Calculated properties

Task: estimate the r2SCAN result for monoclinic Ti3SnO7 (#4).
Answer: bulk modulus 147 GPa

Task: estimate the r2SCAN result for tetragonal ordered W0.8Mo0.2 (#87).
Answer: bulk modulus 311 GPa